Simulation summary

crystal & space group & case & method & remark & electron effective mass [electron masses] \\
\hline
InGa4AlAs6 & P3m1, no. 156 & -1.5% uniaxial strain along [0001], other dimensions held & PBEsol & doubtful: the gap is so narrow that the bands may be inverted & 0.14 \\
AlSc2N3 & P-3m1, no. 164 & - & PBEsol & - & 0.29 \\
Ge2ZrHfO6 & P4/mmm, no. 123 & - & PBE & doubtful & 0.29 \\
Mg2Sc2AlGaO8 & Pm, no. 6 & +1.6% uniaxial strain along [100] & revPBE & - & 0.47 \\
B2PN & - & atomically thin sheet, +0.8% uniaxial strain along a shortest lattice vector & GFN1-xTB (tight binding) & - & 0.56 \\
B4N3P & Cm, no. 8 & - & GFN1-xTB (tight binding) & - & 1.96 \\
AlB3N3P & Imm2, no. 44 & at 6 GPa & rev-vdW-DF2 & - & 0.58 \\
PbSn3O4 & Cm, no. 8 & - & r2SCAN+rVV10 & - & 0.32 \\
Cs2PtC2 & P-3m1, no. 164 & - & LDA & - & 0.30 \\
InGaS3 & R32, no. 155 & +1.6% biaxial strain in the (0001) plane & PBEsol & doubtful: the gap is so narrow that the bands may be inverted & 0.06 \\
AlScO3 & C2/m & - & PBE & - & 1.36 \\
In3AlO6 & R3, no. 146 & +0.5% biaxial strain in the (11-20) plane & r2SCAN & - & 0.23 \\
CsLuC2O6 & C2/c & +2% uniaxial strain along [100] & PBEsol & - & 1.04 \\
CdPTe3 & C2/m, no. 12 & -2.25% uniaxial strain along [100] & PBE+D3(BJ) & doubtful: the gap is so narrow that the bands may be inverted & 0.31 \\
InBNP & P-6m2, no. 187 & - & optB86b-vdW & - & 0.25 \\
MgZnGe2O6 & Cm, no. 8 & - & r2SCAN & - & 0.32 \\